crystal  symmetry  system  method  remark  result
clean (110) surface of InP  -  surface In atom (bonded to 3 P, and to O of the adsorbate; 2.6 Å below the adsorbate-free surface's top heavy atom) beside reacted RuO4 (split into O3Ru (on In and P) and O (on In and P)), θ = 0.68 nm⁻²  r2SCAN ΔSCF on r2SCAN+rVV10 geometries  its lab check passed, but had no case like this; other products may be lower  In 3d5/2 BE shift from the substrate signal 0.25 eV; initial-state contribution to the In 3d5/2 core-level shift relative to the substrate peak 0.07 eV; final-state component of the In 3d5/2 CLS (referenced to the substrate line) 0.18 eV
aqueous conversion of [Zr(C7H3NO4)(OH)2(H2O)2] (pentagonal bipyramidal, singlet, ligand bound by 2 carboxyl O and 1 ring N) to [Zr(C7H3NO4)(OH)2(H2O)3] (dodecahedral, singlet, ligand bound by 2 carboxyl O and 1 ring N)  -  balanced by liquid water; ligand, in any protonation state: dipicolinate  ωB97M-V/SMD//B3LYP-D4 with no outer waters  not checked against measurements  standard Gibbs free energy change at 25 °C 19.3 kJ/mol
breaking of the In-N bond in a cluster model of InN, In(NH2)2(NH3)-NHIn(NH2)2(NH3), on reaction with HF2⁻ in the aqueous phase  -  3 additional explicit H₂O, etchant at 1 mol L⁻¹, path starting with binding of the new group at the metal center  LC-ωPBE-D3(BJ)/SMD//B3LYP-D4  this method missed its lab check; includes the metal's uptake of water; the metal may hold too few waters; forms with a further bridge, which can be much lower, were left out  Gibbs free energy of the reactant complex relative to the separated reactants at 25 °C -188.9 kJ/mol; ΔG‡(TS1) vs. separated reactants (In–F formation, 25 °C) -167.9 kJ/mol; free energy at 25 °C of the intermediate with the bond unbroken and a new non-aqua ligand on the metal centre, relative to the isolated reactants -188.5 kJ/mol; ΔG‡(TS2) with respect to the separated reactants for In–N bond scission at 25 °C -135.4 kJ/mol; free energy of the product complex with respect to the isolated reactants at 25 °C -170.1 kJ/mol
luzonite Ga3AlAs4  -  B on the As site (B_{As}), chemically ordered alloy, elemental reservoirs (Δμi = 0 for all species)  r2SCAN with HSE06 band edges  not checked against measurements  defect formation energy at mid-gap 2.48 eV; favored charge state for the Fermi level at the gap center -2 e
reaction Hf(NH3)CpCl* → HfCpCl* + NH3* on Hf/N-terminated HfN(100)  -  -  rev-vdW-DF2  this method missed its lab check  Ea from the adsorbed reactant 0.17 eV
the reaction Ru(PhEt)(chd)* → Ru(cyclo[CH2CHCHCHCHCH])(PhEt)* + H* on Ru(10-15) precovered with 5.9 NH per nm²  -  1.69 nm² cell, PhEt: ethylbenzene, chd: 1,3-cyclohexadiene  RPBE//rev-vdW-DF2  the barrier may be far too high, as the path may not begin at the reactant's lowest pose; the layer rearranges into a higher form than its reference, and a lower one may exist; the search may have missed a lower arrangement of the layer; the barrier may be too low, as DFT didn't follow the whole path; the clean surface was searched harder than the layer  transition-state energy relative to that on the clean surface, both referenced to the gas phase 3.49 eV
a shorted capacitor of wurtzite Al0.67Sc0.33N (0001) between Mo(110) electrodes  -  8 cation planes thick, ordered alloy with zigzag chains of the rarer cation, at +2% biaxial strain, bcc Mo strained to fit the film, abrupt single-domain model  PBEsol with a finer k-mesh on r2SCAN+rVV10 geometries  the same calculation in r2SCAN+rVV10 missed its lab check; the electrode is strained by up to 5.7%; includes any change in the interface's bonding  change in electron Schottky barrier height on polarization reversal (P away from minus toward the electrode) -0.22 eV
clean Cu(111)  -  C atom (bonded to 2 H, C and P) of intact adsorbed BuPO3H2, θ = 0.67 nm⁻²  r2SCAN+rVV10  -  d_min(C–H) 1.09 Å; distance from C to its farthest bonded H neighbor 1.10 Å; C–C bond length 1.53 Å; r(C-P) 1.78 Å; perpendicular height above the outermost heavy atom of the adsorbate-free substrate 3.5 Å
regular Si-N bond at the nitrogen-treated SiO2/4H-SiC interface, polar faces  -  0.3 Å into the amorphous SiO2 from interface 1, the Si face, (0001), of 4H-SiC against nitrided SiO2, total charge 0, reaction: among the atoms of Si-N + HCl, a step that breaks Si-C and Cl-H and forms Si-Cl, Si-C and N-H  r2SCAN+rVV10  one path at one site in one model; the reactants have a lower arrangement; not checked against measurements  energy of reaction (final minus initial state) -1.57 eV
amorphous GaZnO_x (Ga/Zn = 1/2)  -  O atom (bonded to 2 Ga and 1 Zn at 1.84 to 1.91 Å), quenched structure 5, no defects  r²SCAN  such values missed their lab check; a learned potential made the glass  ¹⁷O quadrupolar coupling constant C_Q 4.68 MHz; electric field gradient asymmetry parameter 0.70
nitrogen substituting for oxygen together with added hydrogen near the amorphous HfO2/amorphous InGa3Zn2O8 interface  -  z = 0.6 Å into amorphous InGa3Zn2O8, with z = 0 at interface 1  HISS  one site in one model; not checked against measurements  binding energy of H relative to a free H atom (positive if bound), charge state 0 before and after binding 4.55 eV; Eb(H) at EF = EC of a-InGa3Zn2O8 (vs. free H atom, Eb > 0 means bound) 3.84 eV
Hf-doped ZnO (P63mc, 6.25% of Zn sites substituted, 2.6×10²¹ cm⁻³)  -  regular array of uncharged dopant atoms, r2SCAN-optimized cell of the undoped host, site point group 3m, spin-orbit effects omitted  TASK on r2SCAN geometries  the same calculation in HSE06 missed its lab check; another form is close in energy, and other methods may prefer it  ΔEBM (pristine host, rigid-band model, equal electron density) 2.733 eV; optical mass m_opt of the unperturbed host bands filled to the same electron concentration 0.668 m₀; unscreened Drude plasma frequency of the pure host with equivalent rigid-band electron doping 3.31 eV
a-InGaZnO (In:Ga:Zn = 10:1:1)  -  In atom (bonded to 5 O at 2.06 to 2.19 Å), quenched structure 6, no defects  HSE06 on r2SCAN geometries  such values missed their lab check, which had only other elements; a learned potential made the glass; the sign means little, as η is near 1  ¹¹⁵In NQCC (C_Q) 136 MHz
Ta  Im-3m  randomly distributed Zn_Ta substitutional defects, N_defects/N_sites = 12.0/100  GGA-PBEsol  -  rms displacement u_rms of atoms from their lattice sites 0.07 Å; largest principal lattice strain in any cell vs. the perfect crystal at the same volume (±2 points) 0.8 %
a-InGaZnO (In:Ga:Zn = 2:3:1)  -  In atom (bonded to 5 O and 1 H; to 6 O without the defect; 2.08 Å from the defect) at an O vacancy with one H 3.4 Å away (charge -1; as H on metal; the missing O was bonded to 2 In, 1 Ga and 1 Zn; the metals nearest to the vacant site are In at 1.5 Å, In at 1.8 Å, In at 2.6 Å, In at 2.8 Å and Ga at 3.4 Å)  r²SCAN  such values missed their lab check, which had only other elements; a learned potential made the glass; metals trap two of the electrons, and in HSE06 such forms are almost never as stable as charge +1  ¹¹⁵In NQCC (C_Q) 211 MHz; electric field gradient asymmetry parameter 0.89
transition state of the gas-phase reaction CoCp2 + Si(NH2)4 → Co(NH2)Cp + Si(NH2)3(cyclo[CHCHCHCHCH])  -  quartet path; second reactant: a molecular model of an amino group; surface modeled: silicon nitride  ωB97X-D3(BJ)  another of the model's groups binds in the highest saddle, which may lie too low  length of the forming Si–C bond 2.42 Å; Mayer bond order of the developing silicon–carbon bond 0.46
non-crystalline GeSe  -  reaction Ge-Se + HCl → Ge-Cl + H-Se of one molecule with one Ge-Se bond, at one 2.41 Å bond picked for a low transition state, with the attacked Ge bonded to 1 Se and 3 Ge, and the leaving Se to 2 Ge at an angle of 113° to the bond, with the molecule beside it, before it reacts  r2SCAN+rVV10  a learned potential made the glass  Bader effective charge of the Ge being attacked 0.30 e; atoms-in-molecules (AIM) net charge of the leaving selenium -0.61 e; net Bader charge on the reacting molecule's Cl -0.39 e; net atomic charge of the transferred H from Bader analysis 0.33 e
clean bixbyite In2O3(111) surface  -  surface O atom (bonded to O and 2 In; 0.2 Å below the adsorbate-free surface's top heavy atom) beside reacted F2 (split into 2 × F (on In)), θ = 0.56 nm⁻²  PBEsol ΔSCF on r2SCAN+rVV10 geometries  its lab check passed, but had no case like this; other products may be lower; less sure, as electrons probably drifted into a level that the hole pulls down  binding energy Eb of the oxygen 1s level with respect to the vacuum level of the surface without adsorbates (calibrated to one measured line) 537.08 eV; O 1s BE shift from the substrate signal 1.97 eV
polar orthorhombic (Pca21) Hf0.5Zr0.5O2 with Sr on 3.12% of the cation sites and W on 3.12% of the cation sites  -  stress-free, one quasi-random Hf15Zr15SrWO64 cell, uniform polarization reversal with oxygen crossing the cation planes, through Pbcm  r²SCAN  the same calculation in r2SCAN+rVV10 missed its lab check; real films switch at far lower fields  intrinsic coercive field from max. dE/dP along the path, forward switching 16.9 MV/cm; Ec (intrinsic, max. path slope, backward) 18.2 MV/cm
the aqueous cleavage of the Sn-O bond of Sn(CH3)2(OH)-OSn(OH)2CH3 (a cluster model of a tin-oxo resist) by F⁻  -  3 further explicit waters, etchant at 1 mol/L, a path on which the metal first binds the new group  ωB97M-V/SMD//B3LYP-D4  this method missed its lab check; includes the metal's uptake of water; the metal may hold too few waters; forms with a further bridge, which can be much lower, were left out  Gibbs free energy of the reactant complex relative to the separated reactants at 25 °C 6.4 kJ/mol; free energy ΔG at 25 °C of the first activated complex, in which Sn-F forms as Sn-O breaks, taking the separated reactants as zero 14.2 kJ/mol; free energy at 25 °C of the intermediate with the bond unbroken and a new non-aqua ligand on the metal centre, relative to the isolated reactants -10.1 kJ/mol; free energy of the product complex with respect to the isolated reactants at 25 °C 8.2 kJ/mol
Ge(111) with one F on each top Ge atom  -  etch step (*Ge)GeF3 + F(g) → *Ge• + GeF4(g) (F• breaking the last Ge-Ge back bond; once the site has reacted with 2 F2), A = 1.25 nm² per surface cell  r2SCAN+rVV10  this method missed its lab check on barriers; an adsorbed atom starts beneath the surface; no saddle was found; semilocal DFT tends to lower or remove radicals' barriers  forward activation energy, relative to the initial state (IS) 0.00 eV
4H-SiC  -  vanadium on the Si site adjacent to antisite Si on the C sublattice, 4H polytype, charge 0, spin 1/2, on the quasi-cubic site of C and the quasi-cubic site of Si, about C1 symmetry, nucleus: Si with 3 C at 1.88 to 1.89 Å and 1 Si at 2.19 Å, 3.77 Å from the atom with the most spin  DD-PBE0 on HSE06 geometries  -  Voronoi spin population of the atom 0.009 electrons
fluorine-terminated m-ZrO2(-111) with a F surface density of 18.0 nm⁻²  -  reaction Zr(acac)2* + F* + Sn(acac)2(g) → Zr(acac)3* + SnF(acac)(g) at a top Zr atom (originally bonded to 6 F; already out on the surface, 6.4 Å from its lattice site), rebuilt surface, 1.33 nm² simulation cell  r2SCAN+rVV10  not checked against measurements; crowded by its periodic images; the surface has many rebuilt forms, and lower ones may exist; the surface is metastable, as it has a lower form  reaction energy of the ligand uptake step -0.24 eV
Ir  Fm-3m  Mn-C pair (Mn on Ir's site and interstitial C), 108-site supercell, 2.05 Å apart, sharing 4 host neighbours, C beside 5 Ir  RPBE on rescaled r2SCAN geometries  not checked against measurements; the functionals find different magnetic states  pair binding energy (positive when binding is favorable) 0.301 eV